Simulation summary

formula; case; functional; remark; smallest bonded W–W distance [Å]; max. W-W bond distance [Å]; W(surface)-O(adsorbate) bond distance [Å]; W(surface)-C(adsorbate) bond distance [Å]
clean W(110) surface; "surface W atom (bonded to 10 W, and to O and C of the adsorbate; level with the adsorbate-free surface's top heavy atom; one of 2 alike) beside reacted tricarbonyl(2,3-dimethylbutadiene)ruthenium (split into C8H10O2Ru (on W) and CO (on W)), coverage 0.88 per nm²"; r2SCAN+rVV10; other products may be lower; 2.63; 3.35; 2.11; 2.33